First-principles data

crystal; symmetry; observed; method; remark; result
K2LiIrBr6; #164; -; r2SCAN; -; "density 4.200 g/cm3; mean nearest-neighbor separation 2.712 Å; a-axis lattice constant 7.303 Å; length of lattice vector c 6.478 Å; average distance from the K site to its 18 nearest neighbors 4.039 Å"
HfMoSi4C6; #25; -; r2SCAN; -; "density 5.470 g/cm3; mean nearest-neighbor separation 1.931 Å; a-axis lattice constant 3.158 Å; lattice parameter b 3.178 Å; length of lattice vector c 13.88 Å; average distance from the Hf site to its 4 nearest neighbors 2.143 Å"
Rb2PdTe2; #71; -; r2SCAN; -; "density 4.965 g/cm3; mean nearest-neighbor separation 3.075 Å; a-axis lattice constant 4.052 Å; lattice parameter b 8.171 Å; length of lattice vector c 10.76 Å; average distance from the Te site to its 2 nearest neighbors 2.671 Å"
PbCl2-type CaCl2; -; CaCl2 (hydrophilite, Pnnm): density = 2.152 g/cm³ (given as specific gravity); r2SCAN; -; "density 2.646 g/cm3; mean nearest-neighbor separation 2.822 Å; a-axis lattice constant 7.225 Å; lattice parameter b 4.413 Å; length of lattice vector c 8.736 Å; average distance from Cl to its 3 nearest neighbors 2.863 Å"
TaHfMo2P4; #25; -; r2SCAN; -; "density 8.986 g/cm3; mean nearest-neighbor separation 2.493 Å; a-axis lattice constant 3.312 Å; lattice parameter b 6.555 Å; length of lattice vector c 5.746 Å; average distance from the Hf site to its 6 nearest neighbors 2.558 Å"
MoAlOCl4; #12; -; r2SCAN+rVV10; -; "density 3.083 g/cm3; mean nearest-neighbor separation 2.165 Å; a-axis lattice constant 11.94 Å; lattice parameter b 3.754 Å; length of lattice vector c 7.056 Å; β (conventional cell) 107.0 deg"
Ba3Rh6Zn2Cd; #12; -; r2SCAN; -; "density 7.275 g/cm3; mean nearest-neighbor separation 2.647 Å; a-axis lattice constant 7.829 Å; lattice parameter b 13.56 Å; length of lattice vector c 6.058 Å; β (conventional cell) 115.4 deg"
VPd2Al; Fm-3m; -; r2SCAN; not the ground state; "density 8.241 g/cm3; mean nearest-neighbor separation 2.670 Å; a-axis lattice constant 6.165 Å; average distance from the Pd site to its 8 nearest neighbors 2.670 Å"
HfTiSi; I4/mmm; -; r2SCAN; -; "density 8.252 g/cm3; mean nearest-neighbor separation 2.689 Å; a-axis lattice constant 3.746 Å; length of lattice vector c 14.60 Å; average distance from the Hf site to its 5 nearest neighbors 2.745 Å"
GdRu2; #227; -; PBEsol; not the ground state; "density 11.45 g/cm3; mean nearest-neighbor separation 2.793 Å; a-axis lattice constant 7.470 Å; average distance from the Ru site to its 6 nearest neighbors 2.641 Å"
TaMo3Ni2; #42; -; r2SCAN; -; "density 11.34 g/cm3; mean nearest-neighbor separation 2.500 Å; a-axis lattice constant 4.758 Å; lattice parameter b 8.426 Å; length of lattice vector c 8.564 Å; average distance from the Mo site to its 15 nearest neighbors 2.906 Å"
MgTlInCl4; #8; -; r2SCAN; -; "density 4.260 g/cm3; mean nearest-neighbor separation 2.647 Å; a-axis lattice constant 12.74 Å; lattice parameter b 3.791 Å; length of lattice vector c 8.326 Å; β (conventional cell) 109.8 deg"